First-principles data

A Pt atom occupying a Si lattice site in α-quartz O$_2$Si (space group P3$_2$21) (charge +1, spin 1/2, about C2 symmetry, nucleus: O with 1 Si at 1.68 Å and 1 Pt at 1.83 Å, 1.83 Å from the atom with the most spin, mean of 2 alike) was studied in PBEsol on HSE06 geometries (remark: the ground state is unsure), where its isotropic ¹⁷O hyperfine coupling a equals 0.92 MHz, its axial ¹⁷O hyperfine coupling b (A∥ = a + 2b) equals -16.9 MHz, its quadrupole coupling eQVzz/h of ¹⁷O equals -6.41 MHz and its net spin on the atom (in its Voronoi cell) equals 0.075 electrons.
Interstitial Ti in monoclinic HfO2 (space group P21/c) (charge -1, spin 1/2, about C1 symmetry, nucleus: O with 4 Hf at 2.12 to 2.24 Å, 4.53 Å from the atom with the most spin) was studied in DD-PBE0 on HSE06 geometries, where its isotropic ¹⁷O hyperfine coupling a equals -4.99 MHz, its axial ¹⁷O hyperfine coupling b (A∥ = a + 2b) equals -1.55 MHz and its net spin on the atom (in its Voronoi cell) equals 0.012 electrons.